crystal & symmetry & expt. & method & energy of formation [eV per atom] \\
\hline
B1 cadmium(II) telluride & - & CdTe (F-43m): formation enthalpy -102 kJ/mol, or -0.529 eV/atom (298 K) & DFT-PBEsol & -0.3 \\
GaAlPSb & R3m & - & DFT-PBE & -0.3 \\
ScInN$_2$ & R$\bar{3}$m & - & PET-MAD-S 1.6+D3(BJ) (machine-learned potential) & -1.2 \\
ZrHfO$_4$ & P2/c & - & DFT-PBEsol & -3.6 \\